Simulation summary

Q: What does PBEsol give for LaO$_{6}$RbSn$_{2}$ (P4/mmm, no. 123) (+1.5% biaxial strain in the (100) plane, other dimensions held)?
A: The average in-plane normal stress (+ tensile, − compressive) is 5.219 GPa.